First-principles data

amorphous Si3N4 with surface densities of 4.3 NH2 and 4.3 NH per nm², reaction [C5H7O2]* + Ru(EtCp)(NC4H4) → EtCp* + [C5H7O2]Ru(NC4H4) (Ru(EtCp)(NC4H4) = (ethylcyclopentadienyl)(pyrrolyl)ruthenium) at a full inhibitor layer of acetylacetone (enol) (bound by Hacac + NH2* → C5H7O2* + NH3; 3.4 per nm²), less one molecule per cell,, in-plane cell area 1.16 nm², pressure of the gas 10 Pa; transition-state theory on HSE06-D3(BJ)//r2SCAN+rVV10 (remark: not checked against measurements; from a constrained structure, not a true saddle; its edge-sharing tetrahedra may be unusually reactive; one patch of a glass that a learned potential made; the slab has a lower form; with estimated vibrations); log10 of the rate constant of the reaction from the adsorbed state in s⁻¹ (250 °C) -52.4
Ga–As hydrolysis (cluster: Ga(OH)2(H2O)-AsH2, model for: GaAs, reagent and solvent: water), 3 extra explicit H2O, pure water, hydrolysis reaction; DLPNO-CCSD(T)/CBS//B3LYP-D4 plus ωB97M-V/SMD solvation (remark: this method missed its lab check; rough, as its top isn't a saddle; the metal has fewer neighbors than in many solids, so may react far more easily than its film; the metal may hold too few waters; ωB97M-V's barriers on metals are below measured ones); Gibbs energy barrier at 25 °C (largest rise from the reactants or any minimum reached first) 90.1 kJ/mol; log10 of the Eyring rate per bond in s⁻¹ (25 °C, in pure water) -3.0
a-InGaO (In:Ga = 1:1), O atom (neighbours Ga at 1.95 Å (which has 5 O), In at 2.08 Å (5 O), In at 2.27 Å (6 O), In at 2.39 Å (6 O)), melt-quench model no. 2, without defects, 1 eV smearing, energy calibration from the experimental ZnO peak position; r2SCAN with half a core hole (remark: such values missed their lab check; a learned potential made the glass); onset of the O K-edge absorption (where the cross-section reaches 0.25 Mb) 531.84 eV; centroid of the O K-edge absorption (over 528 to 548 eV) 538.39 eV; peak energy of the O K-edge absorption (1st of 3 peaks) 533.8 eV; peak energy of the O K-edge absorption (2nd of 3 peaks) 538.1 eV; peak energy of the O K-edge absorption (3rd of 3 peaks) 540.3 eV
InGaZnO4 with an amorphous structure, O atom (of a hydroxyl; neighbours Zn at 2.03 Å (which has 3 O), In at 2.26 Å (5 O), In at 2.27 Å (6 O); H at 0.987 Å; 0.99 Å from the defect) at an O vacancy holding two H (charge +2; as one H on metal and a hydroxyl; the missing O was bonded to 3 In and 1 Zn; nearest metals In at 1.8 Å, Zn at 2.0 Å, In at 2.4 Å, In at 2.6 Å and Ga at 3.5 Å); r2SCAN ΔSCF (remark: a learned potential made the glass; includes a lasting rearrangement of the glass; without the cell's charged background, about 0.2 eV higher per unit of positive charge); core-level O 1s binding-energy shift (relative to its element's mean in the defect-free film) 1.92 eV
a Si dangling bond (backed by two Si and one O) near the interface of Al-doped HfO2/SiO2 on Si(001), 0.5 Å into the Si from interface 1, the upper (001) face of Si against SiO2, total charge 0, reaction: Si• + H2 → Si-H + H; HISS (remark: one path at one site in one model; the same calculation in HSE06 missed its lab check); energy of the initial state relative to the neutral dangling bond alone and H2 in the gas 0.09 eV; energy of the transition state relative to the neutral dangling bond alone and H2 in the gas 0.98 eV; energy of the final state relative to the neutral dangling bond alone and H2 in the gas 0.90 eV; reaction energy from separated reactants to separated products 0.81 eV
gaseous SiH3(nBu), name: butylsilane; ωB97M-V//ωB97X-D3(BJ); change in the cation's energy on relaxing from the neutral's geometry -0.91 eV
Mo(110) with a terrace I coverage of 3.6 nm⁻², etch step *MoI2 + *I → MoI3(g) (the Mo is an adatom, and takes I from the terrace), lateral cell area of 1.12 nm²; RPBE//r2SCAN+rVV10 (remark: not checked against measurements; a higher saddle may lie on the way; another form of the site takes a further ligand with no barrier; the open-shell product is less sure); overall barrier (largest rise from any state to a later one, desorption included) 4.27 eV
amorphous In-Ga-Zn oxide (In:Ga:Zn = 2:3:1), 11 non-hydroxyl O atoms (those within 4 Å of the defect) at interstitial H (charge +1; as a hydroxyl; nearest metals In at 2.7 Å, In at 2.8 Å, In at 2.9 Å, In at 2.9 Å and In at 3.0 Å); DFT-r2SCAN (remark: not checked against measurements; a learned potential made the glass; without the cell's charged background, about 0.2 eV higher per unit of positive charge); mean initial-state O 1s binding-energy shift (relative to the same atoms without the defect) 0.16 eV
RhCl(ads) on Cl-precovered Rh(111) with an Cl areal density of 3.0 × 10^14 cm⁻², simulation cell of 1.01 nm² in the surface plane; optB88-vdW//rev-vdW-DF2 (remark: the same calculation in rev-vdW-DF2 missed its lab check on clean surfaces); formation energy (against Rh(s), HCl(g) and H2(g)) 0.16 eV; change in adsorption energy from the clean surface (positive if weaker) 0.04 eV
a-InGaO (In:Ga = 3:1), O atom (bonded to 1 In and 2 Ga; 2.77 Å from the defect) at an O vacancy holding two H (charge 0; as two H on metals; the missing O was bonded to 2 In and 2 Ga; nearest metals Ga at 2.1 Å, In at 2.1 Å, Ga at 2.2 Å, In at 2.5 Å and Ga at 3.3 Å); HSE06 on r2SCAN geometries (remark: such values missed their lab check; a learned potential made the glass); quadrupole coupling C_Q of ¹⁷O 5.41 MHz
an isolated pair of neutral Ca and Y atoms, lowest electronic state found, relative to the separate atoms; scalar-relativistic CCSD(T) (remark: not checked against measurements); interaction energy (0.9 Å apart) 210.1 eV; interaction energy (1 Å apart) 138.7 eV; interaction energy (1.1 Å apart) 94.21 eV; interaction energy (1.2 Å apart) 64.97 eV; interaction energy (1.3 Å apart) 45.30 eV; interaction energy (1.4 Å apart) 31.86 eV
the aqueous cleavage of the Si-N bond of Si(NHSiH3)2F-NHSiH3 (a cluster model of silicon nitride) by OH⁻ with N(CH3)4⁺, 3 further explicit waters, etchant at 1 mol/L, its parts already together, associative path; ωB97M-V/SMD//B3LYP-D4 (remark: this method missed its lab check; in ωB97M-V/SMD it lies below a neighboring minimum, so is no barrier from that side); Gibbs energy of the second transition state relative to the separated reactants (H transfer, 25 °C) 9.2 kJ/mol
wurtzite Al0.67Sc0.33N alloyed with Ti at 4.17% of the metal sites and C at 4.17% of the non-metal sites, stress-free, one Al30Sc16Ti2C2N46 SQS, homogeneous ferroelectric reversal along the path through the layered-hexagonal nonpolar reference; DFT (LDA) (remark: the same calculation in r2SCAN+rVV10 missed its lab check; real films switch at far lower fields); intrinsic coercive field from the path's steepest slope (forward) 7.0 MV/cm; intrinsic coercive field from the path's steepest slope (backward) 5.6 MV/cm
a free-standing (110) film of 5 cation layers cut from polar orthorhombic (Pmn21) HfO2, indexed on a 3.4 × 5.1 × 3.8 Å cell, with 4 H2O taken up on each face per 47 Å² cell; one-shot HSE06 on r2SCAN+rVV10 orbitals and geometries (remark: not checked against measurements; sensitive to the arrangement of H; the k-mesh can miss a band edge); electron affinity (from the bulk band edge, mean of both faces) 1.08 eV
aqueous equilibrium [CdCl3(H2O)3]⁻ + Cl⁻ ⇌ [CdCl4]²⁻ + 3 H2O; r2SCAN-D4/SMD//B3LYP-D4 with no outer waters (remark: the same calculation in ωB97M-V/SMD missed its lab check; the method's mean absolute error on like measurements is 8.8 log units); log10 of the binding constant at 25 °C 9.5
amorphous In-Ga-Zn oxide (In:Ga:Zn = 2:1:1), O atom (bonded to 2 In, 1 Ga and 1 Zn at 1.88 to 2.39 Å), defect-free, quenched sample 6; HSE06 on r2SCAN geometries (remark: such values missed their lab check; a learned potential made the glass); quadrupole coupling C_Q of ¹⁷O -3.05 MHz